formula & symmetry & system & functional & remark & result \\
\hline
AlN & - & nitrogen vacancy paired with a lithium substitutional on aluminum, charge -1, atom: Al with 3 N at 1.89 to 1.90 Å, 1.9 Å from the defect & PBEsol ΔSCF on r²SCAN geometries & such values missed their lab check, which had only other elements & core-level Al 2p binding-energy shift (relative to the perfect crystal) -0.24 eV \\
Al$_2$O$_3$ on In$_{0.5}$Ga$_{0.5}$As(001) (cation-term.) & - & Al atom (bonded to 5 O at 1.83 to 1.95 Å and 1 F at 2.10 Å; bonded to the added F; 2.3 Å into the amorphous Al2O3 from the interface) at a Ga dangling bond (backed by two As and one O) with added F (charge 0; at the interface) in a stack & PBEsol ΔSCF on HSE06 geometries & atoms' shifts narrowly missed their lab check; one small model of the interface; the alloy is an ordered stand-in; the frozen core made Al's shifts 12% off in test molecules & core-level Al 2p binding-energy shift (relative to the same atom without the defect) 0.00 eV; initial-state part of the Al 2p shift (relative to the same atom without the defect) -0.03 eV; final-state (screening) part of the Al 2p shift (relative to the same atom without the defect) 0.03 eV \\
Al$_{0.25}$Ga$_{0.75}$N/Si$_3$N$_4$ heterostructure formed on the polar surfaces of Al$_{0.25}$Ga$_{0.75}$N & - & Al atom (bonded to 1 H at 1.75 Å and 4 N at 1.93 to 2.00 Å; bonded to the added H; 3.2 Å into the Al0.25Ga0.75N from the interface at the metal face (0001) of Al0.25Ga0.75N) at interstitial H (charge -1; 2.6 Å into the Al0.25Ga0.75N from the interface at the metal face (0001) of Al0.25Ga0.75N) in a stack & PBEsol ΔSCF on HSE06 geometries & atoms' shifts narrowly missed their lab check; one small model of the interface; the frozen core made Al's shifts 12% off in test molecules & core-level Al 2p binding-energy shift (relative to the same atom without the defect) -0.66 eV; initial-state part of the Al 2p shift (relative to the same atom without the defect) -0.58 eV; final-state (screening) part of the Al 2p shift (relative to the same atom without the defect) -0.08 eV \\
beta-Ga2O3 & C2/m & Al on Ga's site next to Al on Ga's site, charge 0, on the Ga site with 6 O at 1.94 to 2.08 Å, atom: Al with 6 O at 1.88 to 2.01 Å, part of the defect & HSE06 ΔSCF on r²SCAN geometries & such values missed their lab check, which had only other elements & core-level Al 2p binding-energy shift (relative to Al on Ga's site at charge 0) 0.02 eV \\
Al$_{0.25}$Ga$_{0.75}$N/GaN(0001) with the Al$_{0.25}$Ga$_{0.75}$N coherently strained to the substrate & - & Al atom (bonded to 4 N at 1.89 to 1.91 Å; 3.9 Å from the defect's centre; 1.6 Å into the Al0.25Ga0.75N from the interface at the Ga face (0001) of GaN) at interstitial H (charge +1; 0.2 Å into the Al0.25Ga0.75N from the interface at the Ga face (0001) of GaN) in a stack & r²SCAN ΔSCF on HSE06 geometries & atoms' shifts narrowly missed their lab check; one small model of the interface; the alloy is an ordered stand-in; the frozen core made Al's shifts 12% off in test molecules & core-level Al 2p binding-energy shift (relative to the same atom without the defect) 0.26 eV \\
rhombohedral LaAlO3 & R-3c & N on O's site next to interstitial H, charge 0, atom: Al with 5 O at 1.88 to 1.93 Å and 1 N at 1.96 Å, 2.0 Å from the defect & r²SCAN ΔSCF & such values missed their lab check, which had only other elements & core-level Al 2p binding-energy shift (relative to the perfect crystal) -0.20 eV; initial-state part of the Al 2p shift (relative to the perfect crystal) -0.12 eV; final-state (screening) part of the Al 2p shift (relative to the perfect crystal) -0.08 eV \\
amorphous Al2O3 on monolayer WSe2 & - & Al atom (bonded to 4 O at 1.68 to 1.84 Å; 1.7 Å from the defect's centre; 2.4 Å into the amorphous Al2O3 from the interface) at an O dangling bond (backed by two Al) (charge -1; 1.5 Å into the amorphous Al2O3 from the interface) in a stack & PBEsol ΔSCF on HSE06+D3(BJ) geometries & atoms' shifts narrowly missed their lab check; one small model of the interface; the frozen core made Al's shifts 12% off in test molecules & core-level Al 2p binding-energy shift (relative to the mean line inside the amorphous Al2O3 without the defect) -0.73 eV; initial-state part of the Al 2p shift (relative to the mean line inside the amorphous Al2O3 without the defect) -0.76 eV; final-state (screening) part of the Al 2p shift (relative to the mean line inside the amorphous Al2O3 without the defect) 0.03 eV \\
bilayer of a-HfO$_2$ on top of a-Al$_2$O$_3$ & - & Al atom (bonded to 5 O at 1.76 to 1.95 Å; 2.2 Å from the defect's centre; 0.9 Å into the amorphous Al2O3 from the interface) at an O vacancy with added H (charge +3; 1.2 Å into the amorphous HfO2 from the interface) in a stack & PBEsol ΔSCF on HSE06 geometries & atoms' shifts narrowly missed their lab check; one small model of the interface; includes a wider rearrangement of the stack; atoms move off their sites; the passivant doesn't stay bonded at the defect; the frozen core made Al's shifts 12% off in test molecules & core-level Al 2p binding-energy shift (relative to the mean line inside the amorphous Al2O3 without the defect) 0.36 eV; initial-state part of the Al 2p shift (relative to the mean line inside the amorphous Al2O3 without the defect) 0.52 eV; final-state (screening) part of the Al 2p shift (relative to the mean line inside the amorphous Al2O3 without the defect) -0.16 eV \\
bilayer of a-ZrO$_2$ on top of a-Al$_2$O$_3$ & - & Al atom (bonded to 1 H at 1.64 Å and 4 O at 1.82 to 1.92 Å; bonded to the added H; 2.5 Å into the amorphous Al2O3 from the interface) at interstitial H (charge -1; 3.1 Å into the amorphous Al2O3 from the interface) in a stack & PBEsol ΔSCF on HSE06 geometries & atoms' shifts narrowly missed their lab check; one small model of the interface; includes a wider rearrangement of the stack; the frozen core made Al's shifts 12% off in test molecules & core-level Al 2p binding-energy shift (relative to the mean line inside the amorphous Al2O3 without the defect) -0.84 eV; initial-state part of the Al 2p shift (relative to the mean line inside the amorphous Al2O3 without the defect) -0.53 eV; final-state (screening) part of the Al 2p shift (relative to the mean line inside the amorphous Al2O3 without the defect) -0.31 eV \\
metal-insulator-metal stack (monoclinic HfO$_2$(001), Ti$_3$AlC(001) electrodes) & - & Al atom (bonded to 8 Ti at 2.63 to 2.84 Å and 1 Nb at 2.65 Å; bonded to the added Nb; 0.3 Å into the electrode from the electrode's outer plane) at Nb on Hf's site (2.2 Å into the monoclinic HfO2(001) from the electrode's outer plane) in a stack & LAK ΔSCF on r²SCAN geometries & atoms' shifts narrowly missed their lab check; one small model of the interface; the stack's own moments are left out; the frozen core made Al's shifts 12% off in test molecules & core-level Al 2p binding-energy shift (relative to the same atom without the defect) -0.26 eV \\
(0001) Al$_{0.25}$Ga$_{0.75}$N capped with Al$_2$O$_3$ & - & Al atom (bonded to 1 O at 1.77 Å, 1 F at 1.79 Å and 2 N at 1.86 to 1.89 Å; bonded to the added F; 0.6 Å into the Al0.25Ga0.75N from the interface at the Ga face (0001) of Al0.25Ga0.75N) at an N vacancy with added F (charge 0; 0.6 Å into the Al0.25Ga0.75N from the interface at the Ga face (0001) of Al0.25Ga0.75N) in a stack & r²SCAN ΔSCF on HSE06 geometries & atoms' shifts narrowly missed their lab check; one small model of the interface; the glass has partly ordered; the frozen core made Al's shifts 12% off in test molecules & core-level Al 2p binding-energy shift (relative to the same atom without the defect) 0.74 eV \\
Al2O3 on 4H-SiC(0001) & - & Al atom (bonded to 5 O at 1.82 to 2.01 Å; 1.7 Å from the defect's centre; 1.9 Å into the amorphous Al2O3 from the interface at the C face (000-1) of 4H-SiC) at an O vacancy (charge +2; 2.1 Å into the amorphous Al2O3 from the interface at the C face (000-1) of 4H-SiC) in a stack & HSE06 ΔSCF & atoms' shifts narrowly missed their lab check; one small model of the interface; includes a wider rearrangement of the stack; the frozen core made Al's shifts 12% off in test molecules & core-level Al 2p binding-energy shift (relative to the mean line inside the amorphous Al2O3 without the defect) 1.01 eV \\
bilayer of a-Al$_2$O$_3$ on top of a-In$_3$GaZn$_2$O$_8$ & - & Al atom (bonded to 5 O at 1.73 to 2.01 Å; 3.6 Å from the defect's centre; 2.1 Å into the amorphous Al2O3 from the interface) at an O vacancy with added S (charge +6; 1.1 Å into the amorphous In3GaZn2O8 from the interface) in a stack & PBEsol ΔSCF on HSE06 geometries & atoms' shifts narrowly missed their lab check; one small model of the interface; includes a wider rearrangement of the stack; an unsure alignment; atoms move off their sites; the passivant doesn't stay bonded at the defect; the frozen core made Al's shifts 12% off in test molecules & core-level Al 2p binding-energy shift (relative to the same atom without the defect) 1.62 eV; initial-state part of the Al 2p shift (relative to the same atom without the defect) 1.61 eV; final-state (screening) part of the Al 2p shift (relative to the same atom without the defect) 0.01 eV \\
amorphous Al2O3 on amorphous InGaZnO4 & - & Al atom (bonded to 4 O at 1.70 to 1.84 Å; 3.0 Å from the defect's centre; 1.9 Å into the amorphous Al2O3 from the interface) at an O vacancy with added S (charge +2; 0.7 Å into the amorphous InGaZnO4 from the interface) in a stack & PBEsol ΔSCF on HSE06 geometries & atoms' shifts narrowly missed their lab check; one small model of the interface; includes a wider rearrangement of the stack; atoms move off their sites; the frozen core made Al's shifts 12% off in test molecules & core-level Al 2p binding-energy shift (relative to the same atom without the defect) 0.45 eV; initial-state part of the Al 2p shift (relative to the same atom without the defect) 0.51 eV; final-state (screening) part of the Al 2p shift (relative to the same atom without the defect) -0.06 eV \\
zinc-blende AlAs & F-43m & interstitial H next to interstitial H, charge 0, atom: Al with 4 As at 2.45 to 2.49 Å, 2.3 Å from the defect & HSE06 ΔSCF on r²SCAN geometries & such values missed their lab check, which had only other elements; one k-point can split like atoms by about 0.3 eV & core-level Al 2p binding-energy shift (relative to the perfect crystal) 0.05 eV \\
α-Al2O3 & R-3c & La on Al's site next to interstitial H, charge +1, atom: Al with 6 O at 1.84 to 1.98 Å, 2.3 Å from the defect & HSE06 ΔSCF on r²SCAN geometries & such values missed their lab check, which had only other elements & core-level Al 2p binding-energy shift (relative to the perfect crystal) 0.57 eV \\
o-Hf$_{0.5}$Zr$_{0.5}$O$_2$(100) on a-Al$_2$O$_3$ & - & Al atom (bonded to 5 O at 1.80 to 1.90 Å; 2.3 Å from the defect's centre; 0.8 Å into the amorphous Al2O3 from the interface) at an O vacancy (charge 0; at the interface) in a stack & HSE06 ΔSCF & atoms' shifts narrowly missed their lab check; one small model of the interface; the alloy is an ordered stand-in; the frozen core made Al's shifts 12% off in test molecules & core-level Al 2p binding-energy shift (relative to the same atom without the defect) -0.07 eV \\
rutile GeO2 & P42/mnm & Al on Ge's site next to As on Ge's site, charge 0, atom: Al with 6 O at 1.87 to 1.91 Å, part of the defect & HSE06 ΔSCF on r²SCAN geometries & such values missed their lab check, which had only other elements & core-level Al 2p binding-energy shift (relative to Al on Ge's site at charge -1) 0.49 eV \\
wurtzite GaN & P63mc & Al on Ga's site next to Cd on Ga's site, charge -1, atom: Al with 4 N at 1.84 to 1.91 Å, part of the defect & HSE06 ΔSCF on r²SCAN geometries & such values missed their lab check, which had only other elements & core-level Al 2p binding-energy shift (relative to Al on Ga's site at charge 0) -0.57 eV \\
sandwich of non-crystalline Al$_2$O$_3$ between tungsten (110) slabs enriched in oxygen by 6.2 atoms per nm² & - & Al atom (bonded to 5 O at 1.81 to 1.94 Å; 2.3 Å from the defect's centre; 3.4 Å into the amorphous Al2O3 from the electrode's outer plane) at an O vacancy (3.8 Å into the amorphous Al2O3 from the electrode's outer plane) in a stack & PBEsol ΔSCF on r²SCAN geometries & atoms' shifts narrowly missed their lab check; one small model of the interface; the stack has a lower, rebuilt form; includes a wider rearrangement of the stack; a lower structure may be missing; a final state screened by an electron from the metal, up to 1 eV under the poorly screened one; the shift's zero is unsure by a few tenths of an eV; the frozen core made Al's shifts 12% off in test molecules & core-level Al 2p binding-energy shift (relative to the mean line 3 to 5.5 Å from the metal in the amorphous Al2O3 without the defect) 0.39 eV; initial-state part of the Al 2p shift (relative to the mean line 3 to 5.5 Å from the metal in the amorphous Al2O3 without the defect) 0.87 eV; final-state (screening) part of the Al 2p shift (relative to the mean line 3 to 5.5 Å from the metal in the amorphous Al2O3 without the defect) -0.48 eV \\
TaN(001)/a-Al$_2$O$_3$/TaN(001) MIM structure with 4.8 added oxygen atoms per nm² & - & Al atom (bonded to 4 O at 1.74 to 1.84 Å; 2.0 Å from the defect's centre; 4.0 Å into the amorphous Al2O3 from the electrode's outer plane) at an O vacancy (2.0 Å into the amorphous Al2O3 from the electrode's outer plane) in a stack & LAK ΔSCF on r²SCAN geometries & atoms' shifts narrowly missed their lab check; one small model of the interface; the stack has a lower, rebuilt form; includes a wider rearrangement of the stack; the frozen core made Al's shifts 12% off in test molecules & core-level Al 2p binding-energy shift (relative to the same atom without the defect) -0.18 eV \\
Al$_{0.25}$Ga$_{0.75}$As/GaAs(001) with the Al$_{0.25}$Ga$_{0.75}$As coherently strained to the substrate & - & Al atom (bonded to 4 As at 2.44 to 2.47 Å; 3.2 Å from the defect's centre; 3.5 Å into the Al0.25Ga0.75As from the interface) at interstitial H (charge +1; 5.6 Å into the Al0.25Ga0.75As from the interface) in a stack & r²SCAN ΔSCF on HSE06 geometries & atoms' shifts narrowly missed their lab check; one small model of the interface; the alloy is an ordered stand-in; the frozen core made Al's shifts 12% off in test molecules & core-level Al 2p binding-energy shift (relative to the mean line inside the Al0.25Ga0.75As without the defect) 0.29 eV \\